Computed values

| compound | symmetry | functional | cell volume per atom [A^3/atom] |
|---|---|---|---|
| AlCo8Si4 | No. 166 | DFT-PBEsol | 10.5 |
| GaTl3Sb4 | No. 6 | r²SCAN+rVV10 | 29.7 |
| ZnAlAsTe | R3m | DFT (r2SCAN) | 25.5 |
| SnInV4Nb2 | No. 38 | DFT (r2SCAN) | 16.9 |
| NaBaTaTcO6 | F-43m | hybrid DFT (HSE06) | 12.6 |
| Zn2HfO4 | Pbca | DFT (r2SCAN) | 11.3 |
| NaCu3Os4O12 | Im-3 | r²SCAN+U | 10.3 |
| Zn3CrP4 | No. 29 | r²SCAN+rVV10 | 16.6 |
| CuAgK4SiF12 | No. 109 | r²SCAN+U+rVV10 | 15.0 |
| FeScAlCrTe6 | P21/m | r²SCAN+rVV10 | 30.2 |
| Co2MgLu | No. 51 | DFT (r2SCAN) | 17.6 |
| Y2CoVN4 | C2/m | DFT (r2SCAN) | 11.7 |
| La2MoN3 | P21/m | DFT (r2SCAN) | 14.9 |
| TiAlGeF9 | No. 196 | DFT (r2SCAN) | 15.7 |
| Be8SiC5 | No. 119 | DFT (r2SCAN) | 7.2 |
| MoAl2O6 | No. 14 | DFT (r2SCAN) | 10.9 |